Calculated properties

With r²SCAN+rVV10, we obtain for MnWCl7 [P4_2/mmc, tetragonal] a formation energy of -1.25 eV/atom. With DFT (PBE), we obtain for RbGd2F7 [R-3m, rhombohedral] a formation energy of -3.79 eV/atom. With r²SCAN+U+rVV10, we obtain for Ruddlesden–Popper Sr3V2O7 a formation energy of -3.00 eV/atom. With DFT (r2SCAN), we obtain for ScZrRh6Be [F-43m, cubic] a formation energy of -0.70 eV/atom.